Calculated properties

formula	case	functional	remark	result
bare Ru(0001)	reaction AlMe2(OiPr) → AlMe(OiPr)* + Me* (AlMe2(OiPr) = isopropoxodimethylaluminium) at a full inhibitor layer of acetic acid (bound by AcOH → C2H3O2* + ½ H2; 7.6 per nm²), less one molecule per cell,, 1.57 nm² cell, gas at 10 Pa	transition-state theory on rev-vdW-DF2//r2SCAN+rVV10	not checked against measurements; from a constrained structure, not a true saddle; with estimated vibrations	log10[k(250 °C)/s⁻¹] for the adsorbed precursor state reacting 4.4
amorphous Si3N4 with 4.3 NH2 and 4.3 NH per nm²	reaction [C2H3O2]* + RuCpEt(CO)2 → [C2H3O2]Ru(C5H5)Et(CO)* + CO (RuCpEt(CO)2 = dicarbonyl(cyclopentadienyl)(ethyl)ruthenium) at a full inhibitor layer of acetic acid (bound by AcOH + NH2* → C2H3O2* + NH3; 4.3 per nm²), less one molecule per cell,, 1.16 nm² cell, gas at 10 Pa	transition-state theory on HSE06-D3(BJ)//r2SCAN+rVV10	not checked against measurements; an unconfirmed saddle; its edge-sharing tetrahedra may be unusually reactive; one patch of a glass that a learned potential made; the slab has a lower form; with estimated vibrations	log10[k(250 °C)/s⁻¹] for the adsorbed precursor state reacting -15.2
amorphous SiO₂ with 4.1 OH per 100 Å² of surface	reaction O-H* + MoO2Br2 → O-MoOBr2(OH)*, cell footprint 1.45 nm², gas pressure set to 10 Pa	transition-state theory on ωB97M-V//r2SCAN+rVV10	r2SCAN+rVV10 missed its lab check on sticking probabilities; one patch of a glass that a learned potential made; the slab has a lower form; with estimated vibrations	log10[k(250 °C)/s⁻¹] for the adsorbed precursor state reacting 5.9
amorphous HfO₂ with 6.7 OH per 100 Å² of surface	reaction [C2H3O2]* + Hf(MeCp)2Me(OMe) → Me* + [C2H3O2]Hf(MeCp)2(OMe)* (Hf(MeCp)2Me(OMe) = methoxo(methyl)bis(methylcyclopentadienyl)hafnium) at a full inhibitor layer of acetic acid (bound by AcOH + OH* → C2H3O2* + H2O; 6.7 per nm²), less one molecule per cell,, cell footprint 1.19 nm², gas pressure set to 10 Pa	transition-state theory on rev-vdW-DF2//r2SCAN+rVV10	not checked against measurements; one patch of a glass that a learned potential made; with estimated vibrations	log10[k(250 °C)/s⁻¹] for the adsorbed precursor state reacting -7.3
amorphous Al2O3 with 7.2 OH per nm²	reaction [C5H7O2]* + Mo(NtBu)2(NMe2)2 → NMe2* + [C5H7O2]Mo(NtBu)2(NMe2) (Mo(NtBu)2(NMe2)2 = bis(tert-butylimido)bis(dimethylamido)molybdenum) at a full inhibitor layer of acetylacetone (enol) (bound by Hacac + OH* → C5H7O2* + H2O; 3.6 per nm²), 1.11 nm² cell, gas at 10 Pa	transition-state theory on rev-vdW-DF2//r2SCAN+rVV10	not checked against measurements; a lower path may exist; crowded by its periodic images; from a constrained structure, not a true saddle; one patch of a glass that a learned potential made; the slab has a lower form; with estimated vibrations	log10[k(250 °C)/s⁻¹] for the adsorbed precursor state reacting -51.3
hydroxylated m-ZrO₂(1̄11) with 4.5 bridging OH/nm²	reaction [C5H13O2Si]* + HfCl4 → Cl* + [C5H13O2Si]HfCl3* at a full inhibitor layer of trimethoxy(propyl)silane (bound by Si(nPr)(OMe)3 + H* → SiC5H13O2* + CH4O; 2.3 per nm²), less one molecule per cell,, cell footprint 1.33 nm², gas pressure set to 10 Pa	transition-state theory on rev-vdW-DF2//r2SCAN+rVV10	not checked against measurements; with estimated vibrations	log10[k(250 °C)/s⁻¹] for the adsorbed precursor state reacting -17.2
bare W(110) slab	reaction [S]* + Si2Cl6 → Cl* + [S]Si(SiCl3)Cl2* at a full inhibitor layer of butanethiol (bound by BuSH → C4H9* + S* + ½ H2; 2.7 per nm²), cell footprint 1.48 nm², gas pressure set to 10 Pa	transition-state theory on optB88-vdW//r2SCAN+rVV10	not checked against measurements; an unconfirmed saddle; with estimated vibrations	log10[k(400 °C)/s⁻¹] for the adsorbed precursor state reacting 6.1
Si(100)-(2×1), with one NH2 and one H on each dimer, and every NH2 on the same side of the row	reaction Si-H* + SiMe3(NMe2) → Si-NMe2* + SiHMe3 (SiMe3(NMe2) = (dimethylamino)trimethylsilane), 1.18 nm² cell, gas at 10 Pa	transition-state theory on ωB97M-V//r2SCAN+rVV10	r2SCAN+rVV10 missed its lab check on sticking probabilities; a higher saddle may lie on the way; an unconfirmed saddle; from a constrained structure, not a true saddle; with estimated vibrations	log10[k(250 °C)/s⁻¹] for the adsorbed precursor state reacting -5.0
bare Mo(110) slab	reaction MoO2Br2 → MoOBr2* + O*, cell footprint 1.12 nm², gas pressure set to 10 Pa	transition-state theory on rev-vdW-DF2//r2SCAN+rVV10	this method missed its lab check on sticking probabilities; a higher saddle may lie on the way; a structure isn't fully relaxed; an unconfirmed saddle; the adsorbed molecule has a nearly broken bond; with estimated vibrations	log10[k(250 °C)/s⁻¹] for the adsorbed precursor state reacting 11.5